1. Au8Ca3Si3 (space group P-1, triclinic), point defect Si_Au[0] (site 4 of 4), 28-atom cell, from the pure elements: vdW-DF-C09 (remark: doubtful: it includes the strain energy of another functional's geometry) defect formation energy 0.7 eV
2. AlPSiS, point defect V_Si[0] in a sheet, 48-atom cell, from the pure elements: GAM (remark: doubtful: it includes the strain energy of another functional's geometry) defect formation energy 2.2 eV
3. zinc selenide (space group R3m, rhombohedral), point defect V_Se[0] (site 4 of 4), 32-atom cell, Se-rich: PBEsol defect formation energy 3.5 eV
4. Sn2TaBa3O9 (space group P2/m, monoclinic), point defect V_Ba[0] (site 1 of 2), 30-atom cell, from the pure elements: SevenNet-0 (machine-learned potential) defect formation energy 3.9 eV
5. anti-K2NiF4-type K4OBr2, point defect H_i[0], 35-atom cell, from the pure elements: r2SCAN+rVV10 defect formation energy 0.2 eV
6. Zn2NbTi (space group P4/mmm, tetragonal), point defect V_Zn[0], 32-atom cell, from the pure elements: MACE-MPA-0 (machine-learned potential) defect formation energy 2.2 eV
7. Pd8BaP2 (space group C2/m, monoclinic), point defect V_Pd[0] (site 3 of 4), 33-atom cell, from the pure elements: rev-vdW-DF2 (remark: doubtful: it includes the strain energy of another functional's geometry) defect formation energy 1.4 eV
8. Cd3S2Se (space group Immm, orthorhombic), point defect Se_S[0], 30-atom cell, from the pure elements: HSE06 (remark: doubtful: it includes the strain energy of another functional's geometry) defect formation energy 0.1 eV
9. PdK3H5 (space group P4/mbm, tetragonal), point defect V_Pd[0], 36-atom cell, from the pure elements: PBEsol defect formation energy 3.1 eV
10. Au14CuGe (space group Amm2), neutral Au vacancy (site 4 of 7), 32-atom cell, from the pure elements: LDA (remark: doubtful: it includes the strain energy of another functional's geometry) defect formation energy 0.8 eV
11. Al6CrTi (space group P4/mmm, tetragonal), point defect V_Al[0] (next to 8 Al and 4 Ti), 32-atom cell, from the pure elements: PET-OMat-S (machine-learned potential) defect formation energy 1.8 eV
12. Bi3In13 (space group Amm2, orthorhombic), point defect V_Bi[0] (next to 2 Bi and 10 In), 32-atom cell, Bi-rich: HSE06 (remark: doubtful: it includes the strain energy of another functional's geometry) defect formation energy -0.1 eV
13. Ga6NP5 (space group C222), neutral P interstitial, 24-atom cell, from the pure elements: HSE06 (remark: doubtful: it includes the strain energy of another functional's geometry) defect formation energy 2.7 eV
14. SnPd9Hf2 (space group P4/mmm, tetragonal), point defect Hf_Pd[0] (site 4 of 4), 24-atom cell, from the pure elements: PBEsol defect formation energy 1.2 eV
15. Ga5Al3As2Sb6 (space group Pm), neutral Sb vacancy (site 4 of 6), 32-atom cell, from the pure elements: LDA (remark: doubtful: it includes the strain energy of another functional's geometry) defect formation energy 3.1 eV
16. Sc6InAlN8 (space group P-42m), neutral Sc vacancy (site 3 of 3), 32-atom cell, from the pure elements: PET-OMat-S+D3(BJ) (machine-learned potential) defect formation energy 10.2 eV
17. CdCsCl2Br (space group P4/mmm, tetragonal), point defect V_Cs[0], 40-atom cell, from the pure elements: SevenNet-l3i5+D3(BJ) (machine-learned potential) defect formation energy 4.1 eV
18. Cd4GeSiO8 (space group P2/m, monoclinic), point defect Ge_i[0], 28-atom cell, from the pure elements: r²SCAN (remark: doubtful) defect formation energy 5.5 eV
19. Ga2SSe2 (space group I41md, tetragonal), point defect V_S[0], 30-atom cell, from the pure elements: PBEsol defect formation energy 2.3 eV
20. CoLaMg2Ba (space group P4/mmm, tetragonal), point defect V_Co[0], 30-atom cell, from the pure elements: vdW-DF-cx (remark: doubtful: it includes the strain energy of another functional's geometry) defect formation energy 0.0 eV
21. Cd2Mg2S3Se (space group Cmmm, orthorhombic), point defect V_Cd[0], 32-atom cell, from the pure elements: PBEsol defect formation energy 2.5 eV
22. Al3InB4As8 (space group Cm, monoclinic), point defect As_B[0] (site 2 of 4), 48-atom cell, from the pure elements: HSE06 (remark: doubtful: it includes the strain energy of another functional's geometry) defect formation energy 0.7 eV
23. Ga2AlLi3O6 (space group C2/m, monoclinic), point defect V_Li[0] (site 2 of 2), 36-atom cell, from the pure elements: HSE06 (remark: doubtful: it includes the strain energy of another functional's geometry) defect formation energy 5.8 eV
24. CoMn3V2Si2 (space group R3m, rhombohedral), point defect Vac_Mn[0] (site 1 of 3), 32-atom cell, from the pure elements: r²SCAN (remark: doubtful: a missing or small moment may come from starting with too little spin, or none) defect formation energy 1.5 eV